Simulation summary

InGaZnO4 in P2/m, Hg on Ga's site, Ga and Zn ordered in rows, charge 0, spin 1/2, about Cs symmetry, nucleus: Zn with 5 O at 1.98 to 2.18 Å, 2.07 Å from the atom with the most spin, mean of 2 alike
functional: HSE06
remark: the isotropic part lacks core polarization
⁶⁷Zn HFC tensor eigenvalue of least magnitude: -6.55 MHz
middle ⁶⁷Zn A-tensor principal value (ordered by magnitude): -7.47 MHz
⁶⁷Zn principal hyperfine coupling constant (largest in magnitude): -7.61 MHz